Computed values

Pd5TlP in P4/mmm, r2SCAN-optimized geometry / HSE06 hybrid DFT / average carrier speed at the Fermi level: 8.33 ×10⁵ m/s
Zr3Al4C6 in R-3m, r2SCAN-optimized geometry / LAK / average carrier speed at the Fermi level: 5.09 ×10⁵ m/s
tetragonal BaNi2P4, r2SCAN-optimized geometry / r2SCAN+SOC / average carrier speed at the Fermi level: 5.15 ×10⁵ m/s
C15 HfNi2, r2SCAN-optimized geometry / r2SCAN+SOC / average carrier speed at the Fermi level: 2.99 ×10⁵ m/s